- AuAg2Te2 (C2/m), biaxial ε∥ = -1.2%, (010) plane: DFT-PBEsol density of states within about 0.2 eV of the Fermi energy 0.296 states/eV per atom, total energy per atom referenced to zero strain 1.709 meV atom⁻¹, mean in-plane stress σ∥ (positive = tensile) -1.072 GPa
- LaCo2Zn2 (I4/mmm): MACE-MPA-0 (machine-learned potential) V/N 17.4 Å³/atom